Computed values

Formula; Space group; Theory; Longitudinal speed of sound in a polycrystal [km/s]; Transverse speed of sound in a polycrystal [km/s]; Elastic Debye temperature [K]
SrMn2H6; P6/mmm; DFT-HSE06; 4.809; 2.634; 398.5